When Nb4Re (10-11) in R-3m is calculated with r²SCAN, the surface energy is 2.95 J/m².
When the (0001) surface of Ni2ZrGe in P63/mmc is calculated with r²SCAN, the surface energy is 2.08 J/m².
We ran r²SCAN+U on the (001) surface of Cu2Mn(AsO4)2 in P-1 and found that its surface energy is 0.52 J/m².
When BaAgBi (10-13) in P6_3/mmc is calculated with r²SCAN (remark: perhaps lowered by a distortion), the surface energy is 0.61 J/m².